With DFT (r2SCAN), we obtain for SrAgPb (P-6m2) an enthalpy of formation of -0.49 eV per atom.
Calculations on PbGeO3 (R-3) with DFT (r2SCAN) yield an enthalpy of formation of -1.65 eV per atom.
Calculations on PbI₂ (Pnnm) with r2SCAN+rVV10 yield an enthalpy of formation of -0.69 eV per atom. Experiment gives PbI2 (CdI2 type, P-3m1) a formation enthalpy of -175 kJ/mol.
Calculations on CeRuN2H (P4/mmm) with DFT (r2SCAN) yield an enthalpy of formation of -0.69 eV per atom.
Calculations on Pd₂YSi₂ (I4/mmm) with DFT (r2SCAN) yield an enthalpy of formation of -0.98 eV per atom.
Calculations on huntite-type YGa₃B₄O₁₂ (R32) with DFT (r2SCAN) yield an enthalpy of formation of -2.59 eV per atom.
Calculations on Al₂PtLi (Fm-3m) with DFT (r2SCAN) yield an enthalpy of formation of -0.89 eV per atom.
Calculations on RhSi (Pnma) with DFT (PBEsol) yield an enthalpy of formation of -0.89 eV per atom. When RhSi (P213) is measured, the formation enthalpy is -122.17 kJ/mol.
Calculations on InTlRb₂Br₆ (Fm-3m) with r2SCAN+rVV10 yield an enthalpy of formation of -1.37 eV per atom.
With DFT (r2SCAN), we obtain for La2O3 (P63/mmc) an enthalpy of formation of -3.58 eV per atom. Measurements on La2O3 (P-3m1) find a formation enthalpy of -1797 kJ/mol.
Calculations on SnIr₃Sc₃P₂ (P-6m2) with DFT (r2SCAN) yield an enthalpy of formation of -0.90 eV per atom.
With DFT (r2SCAN), we obtain for GaNaS₂ (I-42d) an enthalpy of formation of -1.13 eV per atom.
Calculations on Mg3Pd3Sn2Ge (Imm2) with DFT (r2SCAN) yield an enthalpy of formation of -0.51 eV per atom.
Calculations on TmAl3(BO3)4 (R32) with DFT (r2SCAN) yield an enthalpy of formation of -3.09 eV per atom.
With DFT (r2SCAN), we obtain for Th₂Ge (I4/mcm) an enthalpy of formation of -0.64 eV per atom.
Calculations on CaAl4O7 (R-3) with r2SCAN+rVV10 yield an enthalpy of formation of -3.08 eV per atom. In experiments on CaAl4O7 (C2/c), the formation enthalpy is -3999.1 kJ/mol (298 K).
Calculations on PbRh₆As₄ (P-6m2) with DFT (r2SCAN) yield an enthalpy of formation of -0.44 eV per atom.
With DFT (r2SCAN), we obtain for OsNbB₃ (Cmcm) an enthalpy of formation of -0.47 eV per atom.
With DFT (r2SCAN), we obtain for RhNbSb (Pnma) an enthalpy of formation of -0.38 eV per atom.
Calculations on SnCdPt (F-43m) with BEEF-vdW yield an enthalpy of formation of -0.37 eV per atom.
Calculations on δ-TaN with r2SCAN+rVV10 yield an enthalpy of formation of -1.05 eV per atom. In the lab, TaN (phase not stated) shows a formation enthalpy of -243.3 kJ/mol (298 K).
With DFT (PBEsol), we obtain for BeOsZr (Pnma) an enthalpy of formation of -0.38 eV per atom.
Calculations on δ-Al₃Pd₂ (P-3m1) with r2SCAN+rVV10 yield an enthalpy of formation of -0.79 eV per atom.
With r2SCAN+rVV10, we obtain for Sr₃Li₄Si₂N₆ (C2/m) an enthalpy of formation of -1.05 eV per atom.